DFT results

NbAlCo [P63/mmc] was studied in PBEsol, where its theoretical band gap E_g equals 0.00 eV. monoclinic C2I4O2Pt2 [C2/c, No. 15] (at 6 GPa) was studied in r2SCAN+D3(BJ), where its theoretical band gap E_g equals 1.42 eV. monoclinic GeF4 [C2/c, No. 15] was studied in B3LYP, where its theoretical band gap E_g equals 8.40 eV. Within HSE06, monoclinic SnPb2SrTe3S [Pm, No. 6] (on the lattice of CaPb2SnTe3S) is found to have a theoretical band gap E_g of 1.02 eV. monoclinic Sr4Ba2N3H3 [C2/m, No. 12] (+0.5% biaxial strain in the (010) plane) was studied in HSE06, where its theoretical band gap E_g equals 2.61 eV. Within r2SCAN, orthorhombic Ta3TiB4 [Pmm2, No. 25] (+2.4% uniaxial strain along [001]) is found to have a theoretical band gap E_g of 0.00 eV. cubic CdCu7 [Fm-3m, No. 225] (at 20 GPa) was studied in LAK, where its theoretical band gap E_g equals 0.00 eV. Within SCAN, CaAuP [P63/mmc] is found to have a theoretical band gap E_g of 0.00 eV. Within HSE06, trigonal Al6CuAgCo2 [P3m1, No. 156] (at 12 GPa) is found to have a theoretical band gap E_g of 0.00 eV. Within PBEsol, cubic PbTe [Fm-3m, No. 225] (on the lattice of InTe) (remark: doubtful) is found to have a theoretical band gap E_g of 0.30 eV. In the lab, unstrained PbTe (cubic, Fm-3m) shows a band gap of 0.31 eV (298 K). trigonal SiSb4Te7 [P-3m1, No. 164] (-2.4% biaxial strain in the (0001) plane) was studied in r2SCAN (remark: doubtful: the gap is so narrow that the bands may be crossed or inverted), where its theoretical band gap E_g equals 0.09 eV. rhombohedral In2CaS4 [R3m, No. 160] was studied in HSE06+D3(BJ), where its theoretical band gap E_g equals 1.80 eV. In experiments on In2CaS4 (Fd-3m), the band gap is 1.98 eV. monoclinic C14H8Te2 [P21/c, No. 14] was studied in DD-r2SCANH, where its theoretical band gap E_g equals 3.58 eV. Within HSE03, hexagonal Nb2MgB6 [P6/mmm, No. 191] is found to have a theoretical band gap E_g of 0.00 eV. orthorhombic Ce2O2Cl5 [Cmmm, No. 65] was studied in GAM, where its theoretical band gap E_g equals 0.00 eV. Within r2SCAN+D3(BJ), triclinic CH3N3O2Se [P-1, No. 2] (at 2 GPa) is found to have a theoretical band gap E_g of 3.83 eV.